Computed values

We ran r2SCAN+rVV10 on the reaction SiCl4(g) → SiCl3* + Cl* (dissociative adsorption) at the two atoms of one dimer (bare Si and bare Si) on hydrogen-passivated (2×1) reconstruction of the silicon (001) surface, outside the reaction site (slab model with a 2.36 nm² lateral cell) (remark: this method missed its lab check on barriers) and found that its activation barrier (from the adsorbed state) is 0.34 eV, its transition-state energy (relative to the separated reactants) is -0.03 eV, its reverse barrier is 2.57 eV and its overall barrier (largest rise from any state to a later one) is 0.34 eV.
We ran r2SCAN+rVV10//rev-vdW-DF2 on adsorbed Al(C2H5)2Cl on Al-terminated Al3Ti(110) (remark: the same calculation in rev-vdW-DF2 missed its lab check; some starts fell apart, so it may be short-lived) and found that its adsorption energy (negative if bound) is -1.33 eV and its formation energy (against Al(s), CH4(g), HCl(g) and H2(g)) is 0.68 eV.
When Mo(OH)/MoSi2(10-11) (hexagonal phase, Si termination) is calculated with RPBE//rev-vdW-DF2 (remark: the same calculation in rev-vdW-DF2 missed its lab check), the formation energy (against Mo(s), H2O(g) and H2(g)) is -0.36 eV.
We ran r²SCAN on interstitial Ni in TiB2 (space group P6/mmm) and found that its Bader charge of Ni is -0.42 e, its magnetic moment of Ni is 0.0 μB, its relaxation volume is 15.8 Å³, its shortest Ni-B distance is 1.89 Å and its shortest Ni-Ti distance is 2.01 Å.